When the reaction Ta(N(CH3)2)5(NH3)* → Ta(N(CH3)2)5* + NH3* on N-terminated ε-TaN(10-11) is calculated with rev-vdW-DF2, the Ta-N distance in the transition state (breaking bond) is 2.83 Å, the magnitude of the transition state's imaginary frequency (rigid slab) is 121 cm-1, the net Bader charge on the adsorbate in the transition state is -0.24 e and the zero-point correction to the forward barrier is -0.01 eV.